Simulation summary

Calculations on interstitial N near the interface of amorphous Al2O3 on amorphous InGa3Zn2O8 (0.7 Å into the amorphous InGa3Zn2O8 from interface 2, bonded to 1 In + 2 O at charge +3, bonded to 1 Ga + 1 O + 2 Zn at charge -1) with DFT-HSE06 (remark: one site in one model; the glass itself may hold the carrier; includes a wider rearrangement of the stack; this method missed its lab check) yield a thermodynamic charge-state transition energy (+1/0) measured from the valence band top of amorphous Al2O3 of 1.97 eV and an EC − Et (+1/0, a-Al2O3) of 3.46 eV. With HISS, we obtain for a gold substitutional (Au(C)) in diamond (C) (net spin 3 μB at charge 0 and 2 μB at charge -1) (remark: such values missed their lab check) an emission linewidth at 0 K for hole capture by the -1 charge state of 0.20 eV.